Compound & Symmetry & System & Method & Result & experimental value \\
\hline
matlockite (PbFCl) & P4/nmm & at 6 GPa & DFT-PBEsol & a-axis length 3.963 Å; c-axis lattice parameter 6.962 Å; mass per unit volume 7.948 g cm⁻³; average nearest-neighbor distance ⟨d$_{NN}$⟩ 2.641 Å; minimum first-shell distance around Pb 2.474 Å; first-shell Pb bond distance (max.) 2.474 Å & PbFCl (matlockite, P4/nmm) at ambient pressure: a = 4.106, c = 7.23 Å, density = 7.05 g/cm³ \\
orthorhombic MgFeCr$_{4}$O$_{8}$ & Imm2 & [100] axis strained uniaxially by +0.75% & DFT-PBE & a-axis length 6.016 Å; b lattice parameter 5.983 Å; c-axis lattice parameter 8.230 Å; mass per unit volume 4.666 g cm⁻³; average nearest-neighbor distance ⟨d$_{NN}$⟩ 1.988 Å; minimum first-shell distance around Fe 1.974 Å & - \\
3R-WS2 & R3m & -1.5% biaxial strain in the (0001) plane & PBE+D3(BJ) & a-axis length 3.110 Å; c-axis lattice parameter 18.24 Å; mass per unit volume 8.086 g cm⁻³; average nearest-neighbor distance ⟨d$_{NN}$⟩ 2.398 Å; minimum first-shell distance around W 2.398 Å; first-shell W bond distance (max.) 2.399 Å & unstrained WS2 (3R, R3m): a = 3.162, c = 18.5 Å, density = 7.73 g/cm³ \\
orthorhombic SnWO$_{5}$ & Pmc2$_{1}$ & -1.6% (100) biaxial strain & DFT-PBE & a-axis length 3.770 Å; b lattice parameter 6.105 Å; c-axis lattice parameter 10.67 Å; mass per unit volume 5.175 g cm⁻³; average nearest-neighbor distance ⟨d$_{NN}$⟩ 1.885 Å; minimum first-shell distance around W 1.803 Å & - \\